DFT results

| formula | space group | theory | remark | ΔH_f [eV atom⁻¹] |
|---|---|---|---|---|
| Ru-Ta compound RuTa3 | P2_1/m | PBEsol | doubtful: it relaxed to a cell whose proportions differ from the given one's by over 8% | -0.19 |